Simulation summary

formula & symmetry & system & theory & result \\
\hline
Ti(NHMe)4, 150 °C & - & - & PBE-D3 & ΔE of reaction on oxide -0.94 eV; log10 of the oxide selectivity 4.92; log10 fractional coverage, slower-reacting surface -0.64 \\
BaSrPdBi & F-43m & (110) surface & r2SCAN+rVV10 & γ_surf 0.4 J/m² \\
tetragonal Li2ZnCl4 & I-42m, No. 121 & - & DFT-r2SCAN & ΔEf -1.8 eV atom⁻¹ \\
monoclinic Pd(NO3)2 & P21/c, No. 14 & - & r2SCAN+rVV10 & exfoliation energy 21.4 meV/Å^2 \\